Simulation summary

Task: estimate the LAK on r2SCAN geometries result for an In atom (neighbours O at 2.08, 2.10, 2.14, 2.20, 2.46 and 2.61 Å; nearest metal Ga at 3.03 Å; 4.34 Å from the defect) at an O vacancy (charge +1; the missing O was bonded to 2 In and 1 Zn; nearest metals Zn at 1.9 Å, In at 2.3 Å, In at 2.5 Å, Ga at 3.1 Å and Ga at 3.8 Å) in InGaZnO₄ in a low-density amorphous state at 5.24 g/cm³ (remark: a learned potential made the glass; this form is never the stable one in HSE06).
Answer: s-channel spin population in the atom's projector augmented-wave sphere 0.005 electrons, p spin population ρ_p inside the atom's PAW sphere 0.004 electrons and atomic d spin population ρ_d within the PAW radius 0.001 electrons

Q: What does DFT (PBEsol) give for Au_3 on the (101) face of α-cristobalite SiO₂, single silanol number 4.9 OH/nm² (unreacted adsorbed state) (remark: the same calculation in r2SCAN+rVV10 missed its lab check; the flat form isn't level)?
A: The energy of the heaped or upright form less the flat-lying form is -0.24 eV.